DFT results

compound	space group	method	Curie Weiss temperature [K]
Co₆ZnAs₄	P6̄m2, #187	r2SCAN	47